First-principles data

tetragonal (P42/nmc) phase of Hf$_{0.5}$Zr$_{0.5}$O$_2$ doped with Li on 6.25% of cation sites, with 4.69% of the O sites vacant for charge compensation, cell and ions relaxed to zero stress, single Hf$_{15}$Zr$_{15}$Li$_2$O$_{61}$ SQS cell; r2SCAN+rVV10 (remark: the tetragonal cell is distorted, and is tetragonal only on average; the cell is held, and may deform if free; nearer to cubic than to tetragonal); effective frequency of the polar phonons 229 cm-1